Q: What does HSE06 give for the (110) surface of Nb3Ir4Zn [P4/mmm] (6.1 Å film)?
A: The work function is 4.65 eV.

Q: What does PBEsol give for the (11-20) surface of MoGe2 [P6222] (8.8 Å film)?
A: The work function is 4.36 eV.

Q: What does HSE06 give for a (100) slab of α-Sr<sub>2</sub>VO<sub>4</sub> [I4/mmm] (3.8 Å thin film) (remark: doubtful: this k-mesh is coarse for a metal)?
A: The work function is 2.48 eV.

Q: What does PBEsol give for a (11-20) slab of Fe<sub>2</sub>CoNi<sub>3</sub> [P-3m1] (4.9 Å thin film)?
A: The work function is 4.44 eV.

Task: estimate the optB88-vdW result for the (110) surface of AgCu4Zn5 [P4/mmm] (8.1 Å film).
Answer: work function 4.42 eV

Task: estimate the SG4 result for the (100) surface of SrAu2ZnSn [I-4m2] (6.6 Å film).
Answer: work function 3.71 eV

Q: What does vdW-DF give for a (101) slab of Zr<sub>4</sub>PdAg [P4/mmm] (12.6 Å thin film)?
A: The work function is 2.79 eV.

Task: estimate the r²SCAN result for a (0001) surface slab of Sc<sub>3</sub>Zr (with a thickness of about 8 Å).
Answer: work function 3.87 eV

Q: What does HSEsol+SOC give for a (11-20) slab of Ta<sub>3</sub>TiC<sub>2</sub>Sn<sub>2</sub> [P3m1] (4.8 Å thin film)?
A: The work function is 4.11 eV.

Task: estimate the r²SCAN result for a (110) slab of TiV<sub>4</sub>Pt<sub>5</sub> [P4/mmm] (5.7 Å thin film).
Answer: work function 4.58 eV

Task: estimate the mBEEF result for a (110) slab of V<sub>3</sub>Ru [Fm-3m] (6.3 Å thin film).
Answer: work function 4.75 eV

Q: What does LDA give for the (110) surface of TaCu2Zn3 [P4/mmm] (8.0 Å film)?
A: The work function is 4.22 eV.